Simulation summary

## Al8Mo3 (space group C2/m), antisite Al on the Mo sublattice (Al_Mo), Wyckoff position 2a of Mo, monoclinic cell with β = 101°
PBEsol + dilute-defect thermodynamics results
remark: not checked against measurements
effective formation energy at low temperature (stoichiometric crystal): 2.76 eV

## Zr5Sb3As (space group P63/mcm), r2SCAN structure
PBEsol + Boltzmann transport with a constant relaxation time results
remark: the same calculation in r2SCAN missed its lab check on Hall coefficients for a constant mean free path; a component's sign depends on the scattering that is assumed
ordinary weak-field Hall coefficient at 295 K (negative if electron-like) (field along a): -7.58 ×10⁻¹⁰ m³/C
ordinary weak-field Hall coefficient at 295 K (negative if electron-like) (field along c): -2.13 ×10⁻¹⁰ m³/C
ordinary weak-field Hall coefficient at 295 K (negative if electron-like) (averaged over directions): -5.76 ×10⁻¹⁰ m³/C

## the gas-phase dissociative ionization e⁻ + MeOH → CH3 + OH⁺ + 2 e⁻, parent molecule: methanol
CCSD(T)//ωB97X-D3(BJ) results
thermochemical threshold energy at 0 K: 16.78 eV

## amorphous InGaZnO4 of low density (4.75 g/cm³), Zn atom (bonded to 4 O; 3.08 Å from the defect) at an O vacancy holding one H (charge -1; as H on metal; the missing O was bonded to 1 In, 1 Ga and 2 Zn; nearest metals Zn at 1.7 Å, Ga at 2.0 Å, Zn at 2.3 Å, In at 2.5 Å and Zn at 3.2 Å)
DFT (r2SCAN) results
remark: such values missed their lab check; a learned potential made the glass; it may ionize in a larger cell; metals trap two of the electrons, and in HSE06 such forms are almost never as stable as charge +1; the sign means little, as η is near 1
quadrupole coupling C_Q of ⁶⁷Zn: 24.3 MHz
field-gradient asymmetry η: 0.97

## Rh (space group Fm-3m), cleavage through a sheet of Mg on Rh sites in the (111) plane, 4.0 Mg per nm² or 1 per 4 primitive cells of the plane, neutral cell, cut between atomic planes 2.19 Å apart
DFT (r2SCAN) results
traction (at a rigid opening of 0.25 Å): 26.9 GPa
traction (at a rigid opening of 0.45 Å): 32.2 GPa
traction (at a rigid opening of 0.49 Å): 32.3 GPa
traction (at a rigid opening of 0.65 Å): 30.9 GPa
traction (at a rigid opening of 0.9 Å): 25.7 GPa
traction (at a rigid opening of 1.4 Å): 14.8 GPa

## a 2-atom Ir cluster on Mo(110), with half a layer of O in threefold hollows (2×1), lowest form found, including any reaction with the surface
DFT (PBEsol) results
remark: the same calculation in r2SCAN+rVV10 missed its lab check; it reacts with the surface, and a lower structure may well be missing
binding energy per atom against isolated adatoms (positive if bound): 0.65 eV
energy per atom relative to the bulk metal: 1.10 eV
binding energy per atom against free atoms (positive if bound): 7.28 eV

## Si(001)-2×1 surface without adsorbates, gain peak (mostly the Si-H stretch of SiH3 bonded to Si; the lower in wavenumber of 2 such) in the infrared difference spectrum (after less before, reacting groups only, field normal to the surface, 20 cm-1 line width) of the step Si2H6(g) → Si2H5* + H* (at neighbouring atoms of two dimers in one row (bare Si and bare Ge)), 2.4 nm² supercell
r2SCAN+rVV10 results
remark: not checked against measurements; this method's intensities are noisy on Si and Ge, and weak ones by twofold or more; the product may have lower forms
infrared intensity gained (per cell, as that of one line of the same height): 16 km/mol

## BPSG oxide with atomic ratios B/Si = 3/14 and P/Si = 2/14 (simulation cell Si28B6P4O75), reaction P=O + HF → P(F)-OH of one molecule with one P=O bond, one site chosen for a low-lying TS, bond length 1.45 Å, attacked P neighbors: 4 O, double-bond O neighbors: 1 P
PBE0-D3(BJ) on r2SCAN+rVV10 geometries results
remark: the glass is a bond-switching model; the highest of 2 saddles; a higher saddle may lie on the way
computed gap of the cell at Γ (at the transition state): 7.73 eV

## RuCp2 adsorbed on dried amorphous SiO2, with strained, exposed Si and 1.4 free OH per nm², non-dissociative adsorption, θ = 0.69 nm⁻²
RPA+rSE@PBEsol//r2SCAN+rVV10 results
remark: not checked against measurements; one small patch, and a learned potential made the glass; the surface is metastable, as it has a lower form
adsorption energy (negative if bound): -0.75 eV

## α-AlF3, Mo in an interstitial position (Mo_i)
DFT (r2SCAN) results
Bader charge of the Mo atom (defect charge -2): -0.82 e

## HfZrO4 (space group P-1), W on Zr's site, an ordered alloy, with the pure elements as reservoirs
hybrid DFT (HSE06) results
remark: a hybrid suits this metal reservoir poorly; not checked against measurements
formation energy with Fermi level in mid gap: 5.21 eV
most stable charge with Fermi level in mid gap: 2 e
formation energy with Fermi level at valence band top (charge +2): -0.24 eV
formation energy with Fermi level at valence band top (charge +1): 2.59 eV
formation energy with Fermi level at valence band top (charge 0): 6.11 eV
formation energy with Fermi level at valence band top (charge -1): 11.34 eV

## an adlayer of atomic Ti on Si/Ti-terminated Ti5Si3(0001), 1.44 nm² cell
optB88-vdW//rev-vdW-DF2 results
remark: not checked against measurements; lies above a mixture of thinner and denser layers in rev-vdW-DF2; its magnetic state may differ from rev-vdW-DF2's
mean formation energy per adsorbate (6.9 per nm², against Ti(s)): 0.07 eV
mean formation energy per adsorbate (8.3 per nm², against Ti(s)): 0.10 eV
mean formation energy per adsorbate (9.7 per nm², against Ti(s)): 0.11 eV
mean formation energy per adsorbate (11.1 per nm², against Ti(s)): 0.11 eV